First-principles data

C4Cl3CoO4Pb (R3) by HSE06+D3 → calculated band gap 3.50 eV
Ge3Cl2Br4 (P-3m1) by HSE → calculated direct gap Eg,dir 3.121 eV, median optical transition energy E_med 6.051 eV
Zn2Si (Fm-3m) by LAK → volume per atom 17.3 Å³ per atom
Co2CuSn (Fm-3m) by DFT-LDA → density of electronic states g(E) within roughly 0.2 eV on either side of the Fermi level 0.785 states/eV per atom, average Fermi velocity 2.650 10⁵ m/s